Simulation summary

Compound  Symmetry  Case  observed  Functional  Remark  Result
Gd1.75La0.25O3  Ia-3, No. 206  randomly mixed alloy  -  DFT-r2SCAN  -  formation energy per atom -3.7 eV/atom
B20 CoSi  P213  (110) surface, ending in Si over CoSi  -  DFT-r2SCAN  -  Δz of surface Si (positive away from the slab center) -0.05 Å
CaSiN2  Pbca, No. 61  Al replacing Si, direct coordinates 0.18 0.23 0.44, Wyckoff symbol 8c  -  r2SCAN with HSE06 band edges  further charges may be stable  (0/−) charge transition level above the VBM 0.66 eV; (0/−) charge transition level below the CBM 4.08 eV
RhSr6N  C2/m, No. 12  -  -  r2SCAN+rVV10  -  μ_0M 0.007 T; Fermi-level spin polarization 10 %
Cu3CsS2(10-13) slab  P-3m1, No. 164  top layer a half layer of CsCu2, then S  -  r2SCAN+rVV10  -  mean specific surface energy 0.44 J m-2; energy of filled surface states above the top of the valence band 0.32 eV; half the trace of the mean surface stress tensor (tensile positive) 0.4 N/m
LiBH4·H2O  P2_1/c, No. 14  -  -  DFT-HSE06  -  calculated electronic band gap of a single layer 7.34 eV
Ba3Sr3As2P4  P-62m  (11-20) surface, ending in 2 Ba over Ba, from the bulk band edges  -  r2SCAN+rVV10  The ionisation energy lies outside the usual range, so it may be wrong  ionization energy 1.7 eV
orthorhombic Sr2Si  Pnma, No. 62  Si-site vacancy  -  DD-RSH-CAM  further charges may be stable  (2+/+) charge transition level above the VBM 0.61 eV; (2+/+) charge transition level below the CBM 0.15 eV
ZrPbF6(001) slab  Cmme, No. 67  top layer Pb, then 4 F  -  DFT-r2SCAN  -  Δz of surface Pb (positive away from the slab center) -0.30 Å
ZnSrF4  I4_1/a, No. 88  Sr on the Zn site  -  r2SCAN with HSE06 band edges  -  emission FWHM at 300 K for electron capture in charge state +1 1.04 eV
Ru2SrGe2  I4/mmm, No. 139  neutral Ru-site vacancy, Ru-rich  -  DFT-r2SCAN  -  ΔE_f without atomic relaxation 1.39 eV; ΔM_tot 0.0 Bohr magnetons
TiCa2O4  Pnma, No. 62  F replacing O, on the 8d position, fractional coordinates 0.16, 0.54, 0.28  -  r2SCAN with HSE06 band edges  -  unpaired electron number in the q = +1 state 0.00; unpaired electron number in the q = 0 state 1; unpaired electron number in the q = -1 state 0.00
GaN  -  Mg replacing Ga neighboring a Ga-site vacancy  -  DFT-r2SCAN  Mg_Ga–v_Ga(-4) may not be converged; Mg_Ga–v_Ga can rearrange into a lower defect  minimum computed energy of the pair at 4.5 Å relative to the pair at its shortest separation (total charge -4) -0.61 eV
monoclinic ZrO2  P2_1/c, No. 14  Pt replacing Zr  -  r2SCAN with HSE06 band edges  -  ZPL position for electron capture by a center of charge -1 2.72 eV; lattice relaxation energy for electron capture by the -1 charge state 2.48 eV; average phonon energy for electron capture in charge state -1 29 meV; classical nonradiative multiphonon (NMP) barrier for electron capture in charge state -1 0.01 eV
La1.8Bi0.2Sn2O7  Fd-3m  random alloy  -  DFT-HSE06  The cell didn't keep the structure that is given, since the atoms of one kind of site moved 0.08 Å together, so its values are those of a distorted form  calculated E_g (with SOC) 4.29 eV
α-Zr  P6_3/mmc, No. 194  neutral lattice vacancy, Zr-rich  Zr (β (bcc), Im-3m): vacancy formation energy 1.75 eV  DFT-r2SCAN  -  defect formation enthalpy ΔH_f 2.3 eV